Calculated properties

| compound | symmetry | theory | result | measured |
|---|---|---|---|---|
| Ce2SeS | R-3m | r2SCAN meta-GGA | cell volume per atom 26 Å3/atom | - |
| intermetallic CoNi | No. 59 | r2SCAN meta-GGA | saturation magnetization 1.42 T; DOS spin polarization at EF -71 % | Co0.5Ni0.5 (alloy, fcc, Fm-3m): saturation moment per atom = 1.173 μB (298 K) |
| Mn6O7F5 | No. 1 | r2SCAN+U | energy above the convex hull 51 meV atom⁻¹; mass density 4.67 g/cm3 | - |
| CrCo3As4 | Pm | r2SCAN meta-GGA | stiffness coefficient c11 224 GPa; stiffness coefficient c12 90.4 GPa; stiffness coefficient c13 88.4 GPa; stiffness coefficient c22 199 GPa; stiffness coefficient c23 55.3 GPa; stiffness coefficient c33 168 GPa | - |